[revPBE] orthorhombic NbW3 intermetallic (#65), (0 1 0) facet, 4.5 Å thin film (remark: doubtful): electronic density of states near the Fermi level (within about 0.2 eV) = 1.062 states/eV per atom
[DFT-LDA] monoclinic tantalum tungsten sulfide (Ta2WS6) (#8): electronic density of states near the Fermi level (within about 0.2 eV) = 0.543 states/eV per atom
[GGA-PBE] rhenium cobalt boride (ReCoB), (100) slab, ≈8 Å thick, Co → Au substitution at the outermost Co sites: electronic density of states near the Fermi level (within about 0.2 eV) = 0.653 states/eV per atom
[GGA-PBE] LuNi2B2C (I4/mmm), (100) surface, 8.7 Å film: electronic density of states near the Fermi level (within about 0.2 eV) = 0.571 states/eV per atom
[DFT-LDA] niobium carbide (NbC), (001) slab, around 9 Å in thickness: electronic density of states near the Fermi level (within about 0.2 eV) = 0.407 states/eV per atom
[GGA-PBEsol] CuZn intermetallic, (110) slab, ≈8 Å thick, Cu → Ti substitution at the outermost Cu sites: electronic density of states near the Fermi level (within about 0.2 eV) = 1.076 states/eV per atom
[GGA-PBEsol] RhPtO4 (Cmmm), (010) surface, 6.4 Å film: electronic density of states near the Fermi level (within about 0.2 eV) = 0.658 states/eV per atom
[r²SCAN] delta-Pd2Al3(0001), 15.7 Å thin film: electronic density of states near the Fermi level (within about 0.2 eV) = 0.215 states/eV per atom
[GGA-PBE] cubic europium sulfide (EuS) (#225), (0 0 1) facet, 11.4 Å thin film (remark: doubtful): electronic density of states near the Fermi level (within about 0.2 eV) = 0.090 states/eV per atom, spin polarization near the Fermi level = 93.35 %
[GGA-PBEsol] calcium antimonide (CaSb2), (010) slab, ≈9 Å thick, Ca → La substitution at the outermost Ca sites (remark: doubtful): electronic density of states near the Fermi level (within about 0.2 eV) = 0.439 states/eV per atom
[DFT-LDA] trigonal RhPd2 intermetallic (#164), (0001) facet, 20.2 Å thin film: electronic density of states near the Fermi level (within about 0.2 eV) = 2.084 states/eV per atom
[GGA-PBE] rhombohedral cadmium tin antimonide (CdSnSb2) (#160), (11-20) facet, 7.1 Å thin film: electronic density of states near the Fermi level (within about 0.2 eV) = 0.546 states/eV per atom
[rev-vdW-DF2] TiSi2-type TiGe2(1 0 0), 3.7 Å thin film: electronic density of states near the Fermi level (within about 0.2 eV) = 0.689 states/eV per atom
[DFT-LDA] 4H-Cu (P63/mmc): electronic density of states near the Fermi level (within about 0.2 eV) = 0.309 states/eV per atom, avg. Fermi velocity vF = 9.935 10⁵ m/s
[GGA-PBE] WMoSi4 (Cmmm), (010) surface, 3.9 Å film: electronic density of states near the Fermi level (within about 0.2 eV) = 1.121 states/eV per atom
[DFT-LDA] 1T'-MoTe2, 2D form, layer count 2 (remark: doubtful): electronic density of states near the Fermi level (within about 0.2 eV) = 0.284 states/eV per atom
[PBE+D3(BJ)] cubic LiZn intermetallic (#227): electronic density of states near the Fermi level (within about 0.2 eV) = 0.292 states/eV per atom, avg. Fermi velocity vF = 10.39 10⁵ m/s
[GGA-PBEsol] tetragonal tantalum niobium carbide (TaNbC2) (#123), (1 1 0) facet, 6.7 Å thin film: electronic density of states near the Fermi level (within about 0.2 eV) = 0.394 states/eV per atom
[GGA-PBE] hexagonal Na2LiSn intermetallic (#194), (10-10) facet, 4.3 Å thin film: electronic density of states near the Fermi level (within about 0.2 eV) = 0.690 states/eV per atom
[GGA-PBEsol] orthorhombic tantalum tungsten selenide (TaWSe4) (#59), 2D form, layer count 2: electronic density of states near the Fermi level (within about 0.2 eV) = 0.544 states/eV per atom
[GGA-PBE] C40 TaSi2(0001) (#181), 4.4 Å thin film: electronic density of states near the Fermi level (within about 0.2 eV) = 0.603 states/eV per atom
[GGA-PBE] cubic W3Ni intermetallic (#221), (1 1 1) facet, 8.9 Å thin film: electronic density of states near the Fermi level (within about 0.2 eV) = 1.106 states/eV per atom
[r²SCAN] CuAl2-type CrSb2(1 0 1), 10.8 Å thin film: electronic density of states near the Fermi level (within about 0.2 eV) = 0.563 states/eV per atom, spin polarization near the Fermi level = 5.91 %, largest atomic spin magnetic moment = 3.405 μB
[PBEsol+D3(BJ)] Cu3Al (Pmmn), (100) surface, 6.4 Å film: electronic density of states near the Fermi level (within about 0.2 eV) = 0.429 states/eV per atom